DFT results

DFT (LDA) run on AgSb (space group Cmcm, orthorhombic) finished: near-Fermi-level density of states (DOS, window half-width ≈ 0.4 eV) = 0.417 states/eV per atom
rSCAN run on MnAu (space group C2/m, monoclinic), -1.5% isotropic strain within the (100) plane finished: calculated energy gap = 0.00 eV [experiment: unstrained MnAu (phase not stated): band gap 0 eV (metallic, no gap)]